Computed values

Zr<sub>8</sub>O<sub>3</sub>N<sub>2</sub> in C2/m | Meep, on r2SCAN | extinction ratio of the wire-grid polariser at a wavelength of 248 nm: 26.1 dB | TM transmittance of the wire-grid polarizer at 248 nm: 44 %
spinel Rh<sub>2</sub>CoO<sub>4</sub>, gap: own, wavelength: 248, period: 100, width: 30, height: 150 | Meep, on r2SCAN | extinction ratio of the wire-grid polariser at a wavelength of 248 nm: 17.8 dB | TM transmittance of the wire-grid polarizer at 248 nm: 55 %
HgAgAsO4 in Fdd2, no. 43, gap: own, wavelength: 248, period: 100, width: 30, height: 150 | Meep, on r2SCAN | extinction ratio of the wire-grid polariser at a wavelength of 248 nm: 10.3 dB | TM transmittance of the wire-grid polarizer at 248 nm: 63 %
Ba4Y2Fe2O11 in Pmc21, gap: own, wavelength: 248, period: 100, width: 30, height: 150 | Meep, on r2SCAN+U | extinction ratio of the wire-grid polariser at a wavelength of 248 nm: 7.9 dB | TM transmittance of the wire-grid polarizer at 248 nm: 66 %